First-principles data

Crystal  Space group  Functional  V/N [Å^3/atom]
KTeF7  Cmcm  DFT (r2SCAN)  17.9